* NiNb2S4 (C2/m): r²SCAN mean net atomic charge of Ni from Bader analysis 0.75 e, mean net atomic charge of Nb from Bader analysis 1.57 e, mean net atomic charge of S from Bader analysis -0.97 e
* Hf2SbTe2 (R-3m): r²SCAN+rVV10 principal component of the electric field gradient at the hafnium site -3.94 ×10²¹ V/m², (V_xx − V_yy)/V_zz at the Hf site 0.00, magnitude of the Hf quadrupole coupling constant 321 MHz, position of the highest-frequency peak in the hafnium NQR spectrum 68.9 MHz, principal component of the electric field gradient at the antimony site -2.80 ×10²¹ V/m², (V_xx − V_yy)/V_zz at the Sb site 0.00
* delta-zirconium dihydride (Fm-3m): r²SCAN Zr–H nearest-neighbor distance 2.08 angstrom
* InRu2Nb2 (Cmcm): r²SCAN imaginary dielectric function ε_2 (interband only) at 0.5 eV 28, imaginary dielectric function ε_2 (interband only) at 0.75 eV 33, imaginary dielectric function ε_2 (interband only) at 1 eV 44, imaginary dielectric function ε_2 (interband only) at 1.25 eV 38, imaginary dielectric function ε_2 (interband only) at 1.5 eV 31, imaginary dielectric function ε_2 (interband only) at 2 eV 34
* C8H20N2O2Sn (Aea2): HSE calculated band-gap energy 4.61 eV
* Al2GeCl8 (C2/m): r²SCAN + SOC spin splitting of the valence band 0.00 meV, spin-splitting coefficient α_VB 0.00 eV Å, conduction-band spin splitting Δ_c 0.00 meV, k-linear conduction-band spin-splitting coefficient 0.00 eV Å
* AlNbMn2 (P4/mmm): r²SCAN imaginary dielectric function ε_2 (interband only) at 3 eV 19, imaginary dielectric function ε_2 (interband only) at 5 eV 10
* Rh6CaAs4 (P-6m2): r²SCAN density of states at the Fermi level 0.47 per eV per atom